The Ge_Ga defect in perovskite GaYO3 (substitution level 1/8) was studied in DFT (r2SCAN), where its unit-cell parameter a equals 5.568 Å, its unit-cell parameter b equals 7.578 Å, its lattice constant c equals 5.271 Å, its mean dopant–neighbour distance over the 6 closest atoms equals 2.019 Å and its relative change in volume per atom equals 1.291 %. Within DFT-PBEsol, Na2CdSnS4 (I-4) is found to have a unit-cell parameter a of 6.443 Å, a lattice constant c of 10.14 Å, a ρ of 3.197 g/cm3, an average nearest-neighbor distance of 2.509 Å and a shortest nearest-neighbor distance of 2.403 Å. The Bi_Te defect (site 2 of 2) in hexagonal RbTe (P-62m, #189) (substitution level 1/18) was studied in DFT (r2SCAN), where its unit-cell parameter a equals 10.08 Å, its lattice constant c equals 6.634 Å, its mean dopant–nearest-neighbour distance equals 2.961 Å and its relative change in volume per atom equals 0.512 %. CdZrF6 (Fm-3m) was studied in hybrid DFT (HSE06), where its unit-cell parameter a equals 8.481 Å, its ρ equals 3.458 g/cm3, its average nearest-neighbor distance equals 2.036 Å and its shortest nearest-neighbor distance equals 2.008 Å. Within DFT-PBEsol, the Nb_V defect (3-fold site) in hexagonal V2Ba3O3S4 (P63, #173) (substitution level 1/4) is found to have a unit-cell parameter a of 10.14 Å, a lattice constant c of 5.883 Å, a mean dopant–neighbour distance over the 3 closest atoms of 1.830 Å and a relative change in volume per atom of 2.314 %. Se substituting for P in HgAsP (R3m) (1 in 16) was studied in DFT-PBEsol, where its unit-cell parameter a equals 3.415 Å, its lattice constant c equals 20.72 Å, its mean dopant–neighbour distance over the 3 closest atoms equals 2.555 Å and its relative change in volume per atom equals -3.523 %. Within DFT (r2SCAN), trigonal Zr2O (P-3m1, #164) is found to have a unit-cell parameter a of 3.275 Å and a lattice constant c of 5.197 Å. Within DFT (r2SCAN), tetragonal W4V5Nb (P4/mmm, #123) is found to have a unit-cell parameter a of 3.075 Å, a lattice constant c of 15.51 Å, a ρ of 12.27 g/cm3, an average nearest-neighbor distance of 2.655 Å and a shortest nearest-neighbor distance of 2.635 Å. The I_Cl defect (site 1 of 2) in orthorhombic Rb4HCl3 (Cmmm, #65) (substitution level 1/12) was studied in DFT (r2SCAN), where its unit-cell parameter a equals 9.279 Å, its unit-cell parameter b equals 13.10 Å, its lattice constant c equals 4.626 Å, its mean dopant–neighbour distance over the 6 closest atoms equals 3.555 Å and its relative change in volume per atom equals 1.915 %. Within DFT (r2SCAN), the Ni_Zn defect in rhombohedral ZnCa (R-3m, #166) (substitution level 1/14) is found to have a unit-cell parameter a of 4.330 Å, a lattice constant c of 21.23 Å, a mean dopant–neighbour distance over the 3 closest atoms of 2.432 Å and a relative change in volume per atom of -0.721 %. Within DFT (r2SCAN), Ba2AgGa4Ge3 (C222) is found to have a unit-cell parameter a of 6.628 Å, a unit-cell parameter b of 6.645 Å and a lattice constant c of 10.43 Å. tetragonal Ga4NAs2Sb (I-4, #82) was studied in DFT (r2SCAN), where its unit-cell parameter a equals 5.523 Å and its lattice constant c equals 10.83 Å. The Y_In defect in TiAl3-type InPd3 (12.5% Y doping) was studied in DFT (r2SCAN), where its unit-cell parameter a equals 4.122 Å, its lattice constant c equals 7.604 Å, its mean dopant–neighbour distance over the 12 closest atoms equals 2.867 Å and its relative change in volume per atom equals 1.050 %. Within DFT (r2SCAN), the Bi_Ge defect (next to 2 Ge and 2 Si) in orthorhombic Sn2SiGe3 (Pmm2, #25) (substitution level 1/12) is found to have a unit-cell parameter a of 4.244 Å, a unit-cell parameter b of 12.81 Å, a lattice constant c of 5.988 Å, a mean dopant–neighbour distance over the 4 closest atoms of 2.753 Å and a relative change in volume per atom of 3.905 %. Within r²SCAN+rVV10, Bi substituting for As in GeAs2Te4 (R-3m) (7.14% Bi) is found to have a unit-cell parameter a of 4.121 Å, a lattice constant c of 40.53 Å, a mean dopant–neighbour distance over the 6 closest atoms of 3.107 Å and a relative change in volume per atom of 2.389 %. Ti substituting for W in Zr2WMo3 (R-3m) (1 in 4) was studied in DFT (r2SCAN), where its unit-cell parameter a equals 5.351 Å, its lattice constant c equals 13.29 Å, its mean dopant–neighbour distance over the 6 closest atoms equals 2.706 Å and its relative change in volume per atom equals 0.098 %. Ta substituting for Sc in ScTiMn4 (F-43m) (1 in 4) was studied in DFT (r2SCAN) (remark: doubtful), where its unit-cell parameter a equals 6.863 Å, its mean dopant–neighbour distance over the 16 closest atoms equals 2.859 Å and its relative change in volume per atom equals -0.569 %. Within hybrid DFT (HSE06), the Hg_Zn defect in orthorhombic ZnSr2O3 (Pnma, #62) (substitution level 1/8) is found to have a unit-cell parameter a of 7.310 Å, a unit-cell parameter b of 3.486 Å, a lattice constant c of 14.00 Å, a mean dopant–neighbour distance over the 4 closest atoms of 2.230 Å and a relative change in volume per atom of 1.584 %. Within DFT-PBEsol, a (0001) slab of Sn3Cu2 (around 8 Å in thickness) is found to have a unit-cell parameter a of 6.742 Å, an average nearest-neighbor distance of 2.550 Å and a vertical distance between the top and bottom atoms of 7.201 Å. Within DFT (r2SCAN), tetragonal InSrBa2 (P4/mmm, #123) (remark: doubtful: the k-mesh, or the interpolation on it, may be too coarse) is found to have a unit-cell parameter a of 4.334 Å and a lattice constant c of 10.73 Å. The Ag_Pd defect in monoclinic Pd4Mg8Ca (C2/m, #12) (substitution level 1/8) was studied in DFT (r2SCAN), where its unit-cell parameter a equals 10.95 Å, its unit-cell parameter b equals 9.444 Å, its lattice constant c equals 5.656 Å, its mean dopant–neighbour distance over the 10 closest atoms equals 2.861 Å and its relative change in volume per atom equals 1.155 %. Within DFT (r2SCAN), Sn substituting for Sb (next to 1 Ga and 3 In) in In2Ga6As5Sb3 (P3m1) (1 in 9) is found to have a unit-cell parameter a of 4.171 Å, a lattice constant c of 28.04 Å, a mean dopant–neighbour distance over the 4 closest atoms of 2.687 Å and a relative change in volume per atom of -0.281 %. Within DFT (r2SCAN), tetragonal TaZrC2 (P4/nmm, #129) is found to have a unit-cell parameter a of 3.240 Å, a lattice constant c of 9.154 Å, a ρ of 10.24 g/cm3, an average nearest-neighbor distance of 2.224 Å and a shortest nearest-neighbor distance of 2.182 Å. Sn4TeS7 (P3m1) was studied in HSE06+D3, where its unit-cell parameter a equals 7.404 Å, its lattice constant c equals 6.288 Å, its ρ equals 4.600 g/cm3, its average nearest-neighbor distance equals 2.589 Å and its mean layer spacing equals 6.288 Å. Se substituting for S in PdPt3S4 (P42/m) (1 in 16) was studied in DFT (r2SCAN), where its unit-cell parameter a equals 6.462 Å, its lattice constant c equals 6.637 Å, its mean dopant–neighbour distance over the 4 closest atoms equals 2.422 Å and its relative change in volume per atom equals 0.947 %. The Cd_Ge defect in tetragonal GeSe2 (I-42d, #122) (substitution level 1/16) was studied in DFT (r2SCAN), where its unit-cell parameter a equals 5.878 Å, its lattice constant c equals 9.692 Å, its mean dopant–neighbour distance over the 4 closest atoms equals 2.622 Å and its relative change in volume per atom equals -1.074 %. hexagonal ZnAgSr (P-62m, #189) was studied in DFT (r2SCAN), where its unit-cell parameter a equals 7.566 Å, its lattice constant c equals 4.480 Å, its ρ equals 5.851 g/cm3, its average nearest-neighbor distance equals 2.964 Å and its average nearest-neighbor distance around Ag (CN = 9) equals 3.065 Å. Within DFT-PBEsol, the N_O defect in monoclinic UCs2O2Cl4 (C2/m, #12) (25% N doping) is found to have a unit-cell parameter a of 11.88 Å, a unit-cell parameter b of 7.576 Å, a lattice constant c of 5.827 Å, a mean dopant–nearest-neighbour distance of 1.791 Å and a relative change in volume per atom of -0.230 %. Within DFT (r2SCAN), Pt8Al (I4/mmm) is found to have a unit-cell parameter a of 8.317 Å, a lattice constant c of 3.912 Å, a ρ of 19.49 g/cm3, an average nearest-neighbor distance of 2.720 Å and a shortest nearest-neighbor distance of 2.702 Å. Within DFT (r2SCAN), RhSn2 (I4/mcm) is found to have a unit-cell parameter a of 6.435 Å and a lattice constant c of 5.709 Å. In the lab, RhSn2 (I4/mcm) shows a = 6.412, c = 5.655 Å (high-temperature form, CuAl2 type (C16), X-ray diffraction). monoclinic ZrCu2Sr2Se5 (C2/m, #12) was studied in DFT (r2SCAN), where its unit-cell parameter a equals 13.59 Å, its unit-cell parameter b equals 4.042 Å and its lattice constant c equals 9.512 Å. Within DFT (r2SCAN), the Ti_Sc defect in tetragonal Au2IrSc (P4/mmm, #123) (substitution level 1/8) is found to have a unit-cell parameter a of 3.981 Å, a lattice constant c of 4.174 Å, a mean dopant–neighbour distance over the 12 closest atoms of 2.827 Å and a relative change in volume per atom of -0.378 %.